Calculated properties

According to PBEsol+D3, Ba2MgTe2F2 [P-4m2] has a calculated E_g^dir of 2.440 eV. According to HSE06, triclinic O9YZr4 [No. 1] (2.5 GPa) has a D(E) averaged from about 0.4 eV below to about 0.4 eV above E_F of 0.180 states/eV per atom. At the HSE06 level, rhombohedral NiPt3 [No. 166] (remark: doubtful) shows a magnetic moment per atom of 0.57 μB/atom. According to HSE06, tetragonal GeHg2P4Sn [No. 82] has a calculated E_g^dir of 0.608 eV. According to PBEsol, NaAu2PSe4 [I222] (at 1.5 GPa) has a lowest zone-centre optic mode frequency (negative when imaginary) of -31.14 cm-1. At the r2SCAN level, orthorhombic AlCuNi [No. 74] (at the lattice parameters of TiCuAl) shows a lowest zone-centre optic mode frequency (negative when imaginary) of -91.24 cm-1. At the HISS level, tetragonal Ag2BaSi2 [No. 139] (under biaxial strain of +2% in the (110) plane) shows a D(E) averaged from about 0.2 eV below to about 0.2 eV above E_F of 0.301 states/eV per atom, a strain-induced change in total energy of 7.483 meV per atom and an average in-plane stress (tensile positive) of 2.549 GPa. At the PET-OMAD-S (machine-learned potential) level, BaGaSb [P3m1] shows a bulk modulus K of 36 GPa. According to PBEsol, orthorhombic FePb [No. 65] has a magnetic moment per atom of 1.11 μB/atom. At the r2SCAN level, triclinic Cl4I2InNa3 [No. 2] shows an average high-frequency dielectric constant of 3.058 and a n_avg (long-wavelength limit, mean over directions) of 1.749. According to PBEsol, rhombohedral AlLa2LuS6 [No. 146] has a volume of 22.4 Å^3/atom. At the PET-OMAD-S (machine-learned potential) level, Al3GaN4 [Pm-3m] shows a volume of 8.6 Å^3/atom.